DFT results

crystal  space group  case  method  minimum optical phonon frequency ω_min at the Γ point (imaginary modes negative) [cm⁻¹]
Pb4Se2STe  Cm  under uniaxial strain of +2% in the [001] direction, other dimensions fixed  DFT (PBEsol)  15.22